DFT results

formula  symmetry  method  remark  shear modulus (Hill average) [GPa]  Young's modulus (Hill average) [GPa]  elastic constant C11 [GPa]  elastic constant C12 [GPa]  elastic constant C13 [GPa]  elastic constant C33 [GPa]
Mo2CrRuN4  P3m1  SevenNet-0 (machine-learned potential)  doubtful: the cell is unstable against strain in DFT  86.64  239.7  485.8  295.9  221.9  633.6
Na2ThAs2  P-3m1  MACE-MPA-0 (machine-learned potential)  -  24.98  63.70  87.32  36.16  31.42  60.32